{"compound": "slab model of the orthorhombic Pbcn ZrO2 (001) surface (free-standing, 6 cation layers)", "system": "indexed on a 5.0 × 5.6 × 5.2 Å cell, with 1 H2O taken up on each face per 28 Å² cell", "method": "HSE06 on r2SCAN+rVV10 geometries", "remark": "not checked against measurements", "energy of the crystal that it was cut from relative to the bulk monoclinic (P21/c) phase [meV per cation]": 112.1}
{"compound": "free-standing (101) slab of polar orthorhombic (Pca21) HfO2 with 8 cation layers", "system": "polar axis c, with 1 × (O replaced by NH) on each face per 36 Å² cell", "method": "r2SCAN+rVV10", "remark": "not checked against measurements", "energy of the crystal that it was cut from relative to the bulk monoclinic (P21/c) phase [meV per cation]": 44.8}
{"compound": "slab model of the orthorhombic Pbcn Hf0.5Zr0.5O2 (011) surface (free-standing, 3 cation layers)", "system": "indexed on a 4.9 × 5.7 × 5.2 Å cell, Hf and Zr in alternate planes, bare", "method": "r2SCAN+rVV10", "remark": "not checked against measurements", "energy of the crystal that it was cut from relative to the bulk monoclinic (P21/c) phase [meV per cation]": 131.9}